Computed values

crystal & symmetry & case & theory & remark & surface formation energy [J m-2] \\
\hline
Bi2 Se1 Te2(100) slab & P21/m, monoclinic & 12.3 Å film & LAK & doubtful: it includes the strain energy of another functional's geometry & 0.09 \\